DFT results

Q: What does ωB97M(2)//PBE0-D3(BJ) give for the gas-phase reaction GeCl3(NiPr2) → GeHCl3 + iPrN=CMe2 (remark: not checked against measurements)?
A: The reaction enthalpy ΔH_r at T = 298 K is 93.1 kJ mol⁻¹.

Q: What does CCSD(T)//ωB97X-D3(BJ) give for the gas-phase dissociative ionization e⁻ + MgH(tBu) → Mg(tBu) + H⁺ + 2 e⁻ (remark: not checked against measurements)?
A: The thermodynamic threshold (T = 0 K) is 16.48 eV.

Q: What does PBE0-D3(BJ) give for the gas-phase reaction Sc(OH)3 → Sc(OH)2 + OH (remark: not checked against measurements)?
A: The bond dissociation energy at 298 K (as an enthalpy) is 509.6 kJ mol⁻¹ and the ΔS_rxn at 298 K and 1 bar is 139 J/(mol K).

Task: estimate the rev-vdW-DF2//r²SCAN+rVV10 result for (benzene)(1,3-cyclohexadiene)ruthenium adsorbed on a full inhibitor layer of bis(dimethylamino)dimethylsilane (bound by SiMe2(NMe2)2 → SiC4H12N* + C2H6N*; 1.1 per nm²), less one molecule per cell, on bare TiN(100) (1.78 nm² cell) (remark: not checked against measurements).
Answer: E_ads of the molecule (negative = bound) -0.79 eV

Q: What does r2SCAN give for Σ3 (55-1)/(117)[1-10] ATGB in fcc Ag (remark: not checked against measurements)?
A: The work of cohesion of the perfect crystal across the grain-boundary planes is 2.14 J m⁻².

Q: What does PBEsol on r²SCAN+rVV10 geometries give for the Pt(111)/w-Al0.67Sc0.33N(0001)/Pt(111) capacitor in short circuit (16 cation planes thick, ordered alloy with zigzag chains of the rarer cation, fcc Pt strained to fit the film, abrupt single-domain model) (remark: not checked against measurements)?
A: The E_z in the film (+z along the out-of-plane polarization) is 0.8 MV/cm.

Task: estimate the rev-vdW-DF2//r²SCAN+rVV10 result for the reaction O-H* + APTES → O-Si(OEt)2(C3H8N)* + EtOH (APTES = (3-aminopropyl)triethoxysilane) on non-crystalline SiO2 with 4.1 surface OH groups per square nanometer (1.45 nm² cell) (remark: r2SCAN+rVV10 missed its lab check on barriers; a lower path may exist; one patch of a glass that a learned potential made; the slab has a lower form).
Answer: activation energy E_a referenced to the adsorbed state 1.09 eV and apparent activation energy relative to the separated reactants -0.58 eV

Q: What does r²SCAN-D4//ωB97X-D3(BJ) give for the gas-phase dissociative ionization e⁻ + GaH2(AsH3) → GaH(AsH3)⁺ + H + 2 e⁻ (remark: not checked against measurements)?
A: The thermodynamic threshold (T = 0 K) is 9.31 eV.

Q: What does harmonic transition-state theory on rev-vdW-DF2 give for the reaction Ru(CH3NC(CH3)NCH2)(Me-amd)(CO)2* → Ru(Me-amd)(CO)2* + CH3NC(CH3)NCH2* on Ru(10-15) (Me-amd: N,N'-dimethylacetamidinate) (remark: this method missed its lab check on barriers; further bonds break past the saddle)?
A: The log10 k_f(200 °C) in s⁻¹ is 7.6, the log10 k_f(300 °C) in s⁻¹ is 8.5, the log10 k_f(400 °C) in s⁻¹ is 9.1 and the base-10 logarithm of the per-site reverse rate constant in s⁻¹ at 300 °C and unit coverages is -5.9.

Task: estimate the B3LYP-D4/C-PCM with no outer waters result for the Cu(C2H5O7P2)(OH)(H2O)2²⁻ ion in water solution (square pyramidal, doublet, ligand bound by 2 phosphoryl O, protonated at alcohol O and phosphoryl O; ligand, in any protonation state: 1-hydroxyethane-1,1-diphosphonate).
Answer: shortest bond length from Cu to the ligand's phosphoryl O 1.959 Å, longest bond length from Cu to the ligand's phosphoryl O 2.014 Å, Cu–OH bond length 1.901 Å, minimum Cu–O(H2O) bond distance 2.108 Å and d_max(Cu–OH2) 2.426 Å

Q: What does ωB97M-V/SMD//B3LYP-D4 with 12 explicit outer waters give for [Co(C2HO4)(H2O)5]+ in water (octahedral, quartet, ligand bound by 1 carboxyl O, protonated at carboxyl O; ligand, in any protonation state: oxalate)?
A: The combined IAO charge of all outer-sphere H2O molecules is 0.45 e.

Q: What does rev-vdW-DF2 give for I on Se's site in free-standing monolayer 2H-WSe2 (remark: such values missed their lab check)?
A: The E(1+/0) - E_VBM is 0.99 eV, the E_CBM - E(1+/0) is 0.60 eV, the defect level ε(+1/0) with respect to the vacuum level is -4.32 eV, the E(0/1-) - E_VBM is 1.76 eV, the E_CBM - E(0/1-) is -0.16 eV and the defect level ε(0/-1) with respect to the vacuum level is -3.56 eV.

Task: estimate the CCSD(T)//ωB97X-D3(BJ) result for gaseous LaI2 (name: lanthanum diiodide) (remark: not checked against measurements).
Answer: adiabatic IP 5.93 eV and AEA 1.68 eV

Task: estimate the HSE06 + Boltzmann transport with a constant mean free path result for Rh2LiSi2 [No. 127] (r2SCAN structure) (remark: the same calculation in r2SCAN missed its lab check; the mean Hall coefficient's sign depends on the scattering that is assumed).
Answer: 295 K ordinary Hall coeff. (low field, B along a, − for electrons, + for holes) 1.68 ×10⁻¹⁰ m³/C, ordinary Hall coefficient R_0 in the low-field limit (T = 295 K, H ∥ c, negative for electrons) -2.98 ×10⁻¹⁰ m³/C and direction-averaged ordinary low-field Hall coefficient R_H at 295 K (negative for electrons) 0.128 ×10⁻¹⁰ m³/C

Q: What does ωB97M-V//ωB97X-D3(BJ) give for the gas-phase dissociation AlCl3(py)⁻ → AlCl2(py) + Cl⁻ (py: pyridine) (remark: not checked against measurements)?
A: The reaction energy for dissociation at 0 K is 3.27 eV.

Q: What does r2SCAN give for an In atom (bonded to 5 O; 3.83 Å from the defect) at an O vacancy holding two H (charge 0; as two H on metals; the missing O was bonded to 3 In; nearest metals In at 1.7 Å, In at 2.3 Å, In at 2.3 Å, In at 3.1 Å and In at 3.6 Å) in amorphous multicomponent oxide with In, Ga and Zn cations in a mole ratio of 10:1:1 (remark: not checked against measurements; a learned potential made the glass; with the core hole its sign may differ)?
A: The initial-state In 1s core-level binding energy shift relative to the In average in the defect-free film is 0.46 eV and the change in the atom's initial-state In 1s binding energy on introducing the defect is 0.03 eV.